First-principles data

Formula & Space group & System & Method & Result \\
\hline
Tl2Hg3Ge2Se8 & C2, No. 5 & - & hybrid DFT (HSE06) & theoretical direct gap E_g^dir 2.43 eV \\
zircon-type PuSiO4 & - & - & DFT (r2SCAN) & maximum atomic magnetic moment μ_max 3.61 μ_B \\
Na5VO4(SO4) & Pmn21, No. 31 & - & DFT (r2SCAN) & electronic dielectric permittivity ε_el (r2SCAN meta-GGA) 2.23 \\
LiRu2O4 & Fd-3m, No. 227 & double counting: following, kelvin: 600 & PBEsol+DMFT at 600 K, paramagnetic & DMFT gap in the paramagnetic phase 0.0 eV; DMFT mass enhancement 2.6; DMFT electronic specific heat coefficient per formula unit 79.6 mJ/(mol K²); largest PM-state long-lived site magnetic moment along one axis calculated with DMFT 1.0 μ_B; max. local √⟨m_z²⟩ (DMFT) 1.68 μ_B \\
AuAlS2 & R-3m, No. 166 & - & r²SCAN+rVV10 & volume per atom 19.1 Å3/atom \\
CsLiHg2Br6 & I4/mcm, No. 140 & - & r²SCAN+rVV10 & formation energy per atom -1.04 eV per atom \\
Ca2Ge3O8 & R-3m, No. 166 & - & hybrid DFT (HSE06) & magnetic moment 0.00 μB/atom \\
Ba2FeRuO6 & P63mc, No. 186 & - & a test of r²SCAN's magnetic order (no splitting calculated) & mean altermagnetic spin-splitting energy calculated with the HSE06 hybrid functional 0.000 eV \\
BaMnCoAs2 & P4/mmm, No. 123 & - & DFT (r2SCAN) & volume per atom 21.4 Å3/atom \\
Hf3Au & Pm-3n, No. 223 & - & DFT-PBE & ρ 14.84 g/cm^3; energy relative to competing phases 53 meV atom⁻¹; cohesive energy 5.85 eV per atom; Fermi-level density of states 0.90 per eV per atom \\
Pb7Cu2O8Br2 & Cm & - & r²SCAN+rVV10 & magnetic moment 0.00 μB/atom \\
Cs2FeF5 & P4/mmm, No. 123 & - & r²SCAN+U & ρ 3.94 g/cm^3; energy relative to competing phases -10 meV atom⁻¹ \\
KPdCrF6 & P4/nmm, No. 129 & - & r²SCAN+U & formation energy per atom -2.52 eV per atom \\
TiTc2O6 & C2/m, No. 12 & - & DFT (r2SCAN) & ρ 6.04 g/cm^3; energy relative to competing phases 37 meV atom⁻¹ \\
BaMn(TeO3)2 & R-3, No. 148 & - & r²SCAN+U & volume per atom 17.0 Å3/atom \\
TaMoCl7 & P42/mmc & - & r²SCAN+U & formation energy per atom -1.35 eV per atom \\
RbAcHgTe3 & Cmcm, No. 63 & - & DFT (r2SCAN) & magnetic moment 0.00 μB/atom \\
Ba2GdSbO6 & Fm-3m & - & DFT-PBE & volume per atom 15.7 Å3/atom \\
Rb2MgCrF6 & P4/mmm, No. 123 & transition: Néel & r²SCAN+U fit to orders & mean-field Néel temperature T_N from energy mapping 38 K; Weiss constant from a fit to ordered spin states -36 K; magnon bandwidth W from a fit to the energies of magnetic configurations 5 meV; magnon velocity from energy mapping 1.0 km s⁻¹ \\
ScMgPt2 & P4/mmm & - & the RPA on formation and cohesion (on PBEsol's orbitals) & energy of formation from the elements within the RPA -1.09 eV per atom \\
RbBi2CuSe3S & Cmcm, No. 63 & - & r²SCAN+rVV10 & ρ 6.42 g/cm^3; cohesive energy 3.26 eV per atom \\
Rb4YCr2F12 & I41md, No. 109 & - & r²SCAN+U & volume per atom 16.7 Å3/atom \\
Li2Pd3O7 & C2/m, No. 12 & - & DFT (r2SCAN) & volume per atom 10.8 Å3/atom \\
RbMnWBr6 & Pmma & - & r²SCAN+U+rVV10 & maximum atomic magnetic moment μ_max 4.52 μ_B; saturation magnetisation μ_0M_s 0.00 T \\